Simulation summary

## Ag2Te2O7 (space group Imma), (001)-plane biaxial strain: -0.75%
r2SCAN results
first-shell Ag bond distance (max.): 2.831 angstrom
ε⊥ (normal to the (001) plane): 0.968 %

## Ni4AgPdSn8 (space group C2/m), (001)-plane biaxial strain: -1%
r2SCAN results
first-shell Ag bond distance (max.): 2.875 angstrom
ε⊥ (normal to the (001) plane): 0.877 %

## Ru2CoAgAl6 (space group Amm2)
r2SCAN results
first-shell Ag bond distance (max.): 3.109 angstrom

## Ag3AuCd2O8 (space group P-1), (010)-plane biaxial strain: -1.2%
r2SCAN results
first-shell Ag bond distance (max.): 2.011 angstrom
ε⊥ (normal to the (010) plane): 1.248 %

## Co7Ag (space group Fmm2), (001)-plane biaxial strain: +3%
PBEsol results
first-shell Ag bond distance (max.): 2.629 angstrom
ε⊥ (normal to the (001) plane): -2.327 %

## Ni2AgCu6Sn3 (space group Imm2), under 20 GPa
r2SCAN results
first-shell Ag bond distance (max.): 2.689 angstrom
volumetric strain: -10.59 %

## Au2CuAgIn4Te8 (space group Amm2), (001)-plane biaxial strain: +2%
r2SCAN results
first-shell Ag bond distance (max.): 2.770 angstrom
ε⊥ (normal to the (001) plane): -2.753 %

## Rb2K2AgAuP2 (space group Pm), (010)-plane biaxial strain: -0.75%
HSE06 results
first-shell Ag bond distance (max.): 2.450 angstrom
ε⊥ (normal to the (010) plane): 0.709 %

## Ag2GeSTe2 (space group Cmc21)
r2SCAN results
first-shell Ag bond distance (max.): 2.877 angstrom

## MnAu6Ag2 (space group C2/m), (100)-plane biaxial strain: +1.2%
r2SCAN results
first-shell Ag bond distance (max.): 2.992 angstrom
ε⊥ (normal to the (100) plane): -1.352 %

## AgScInAl (space group Pmmm), uniaxial [010] strain of +0.75%
r2SCAN results
first-shell Ag bond distance (max.): 3.026 angstrom
average strain perpendicular to the loading direction: -0.214 %

## Y3AgPd2Si2Ge (space group Amm2), uniaxial [100] strain of +2%
r2SCAN results
first-shell Ag bond distance (max.): 3.279 angstrom
average strain perpendicular to the loading direction: -0.817 %

## TaCoAg (space group Cmcm), uniaxial [010] strain of +1.6%
r2SCAN results
first-shell Ag bond distance (max.): 3.391 angstrom
average strain perpendicular to the loading direction: -0.338 %

## Ag2GeSSe2 (space group Cmc21), (001)-plane biaxial strain: +1.2%
HSE06 results
first-shell Ag bond distance (max.): 2.764 angstrom
ε⊥ (normal to the (001) plane): -1.035 %

## wurtz-stannite AgCd2GaS4
r2SCAN results
first-shell Ag bond distance (max.): 2.577 angstrom

## silver metasilicate (space group P212121), (001)-plane biaxial strain: -0.75%
r2SCAN results
first-shell Ag bond distance (max.): 2.888 angstrom
ε⊥ (normal to the (001) plane): 1.219 %

## Ag (space group Fm-3m), +1.5% biaxial strain in the (111) plane
r2SCAN results
first-shell Ag bond distance (max.): 2.946 angstrom

## MgTiAg4 (space group Cmmm)
r2SCAN results
first-shell Ag bond distance (max.): 2.983 angstrom

## AgCu2S2O10 (space group C2/m), under 2.5 GPa
r2SCAN results
remark: doubtful: a label or description may not fit the structure that was computed
first-shell Ag bond distance (max.): 2.196 angstrom